- β-Ga2O3 (C2/m), Ge on Ga's site next to a vacancy of Ga, charge -2, on the Ga site with 4 O at 1.84 to 1.87 Å, atom: O with 3 Ga at 1.89 to 1.94 Å, 2.0 Å from the defect: r2SCAN ΔSCF (remark: such values missed their lab check) core-level O 1s binding-energy shift (relative to the same site in the perfect crystal) -1.93 eV, core-level O 1s binding-energy shift (relative to the mean over O's sites in the perfect crystal) -1.83 eV, initial-state part of the O 1s shift (relative to the same site in the perfect crystal) -2.02 eV, final-state (screening) part of the O 1s shift (relative to the same site in the perfect crystal) 0.09 eV